According to HSE06-D3//r2SCAN+rVV10, atomic Br adsorbed on fluorinated monoclinic HfO2(-111), with 18.3 F per nm² (coverage 0.76 per nm²) (remark: not checked against measurements; the surface is metastable, as it has a lower form; a bond of the surface opens) has an adsorption energy (negative if bound) of -0.42 eV and an adsorption energy per half Br2 molecule consumed, free Br2 as reference of 0.73 eV.
According to PBEsol, polar orthorhombic HfO2 (space group 29) with cation-site Gd at 6.25% and compensating O vacancies on 1.56% of the O sublattice ((111) film at -1% biaxial strain, one quasi-random Hf30Gd2O63 cell) (remark: not checked against measurements) has a tr(ε^S)/3 (static, relative) of 21.9, a clamped out-of-plane dielectric constant of the film (static) of 22.4, a direction-averaged optical permittivity of 5.09, a static dielectric constant for E ∥ a (long axis), clamped cell of 19.5, a static relative permittivity ε_r along the b axis at constant strain of 23.6 and a static dielectric constant parallel to the polarization axis c at constant strain of 22.6.
At the transition-state theory on rev-vdW-DF2//r2SCAN+rVV10 level, the reaction O-SiH3* + N2O → O-SiH2(OH)* + N2 (oxidant's insertion; following O-H* + SiH3(NiPr2) → O-SiH3* + HNiPr2; the grafted Si is bonded to one O of the surface) on hydroxylated (101) surface of α-cristobalite SiO2, 4.9 OH nm⁻², all single silanols (1.63 nm² cell) (remark: not checked against measurements) shows a log10 k (s⁻¹) for barrier crossing from the adsorbed state, 300 °C of -3.3 and a log10 k (s⁻¹) for barrier crossing from the adsorbed state, 400 °C of -1.0.
At the r2SCAN+rVV10//rev-vdW-DF2 level, cyclopentadiene (C5H6) on the mixed Al/Co termination of CoAl(110) (remark: the same calculation in rev-vdW-DF2 missed its lab check; the slab's lower magnetic state isn't used) shows an adsorption energy E_ads (negative = bound) of -2.39 eV and a ΔE_f [CH4(g)/H2(g) reference] of 4.37 eV.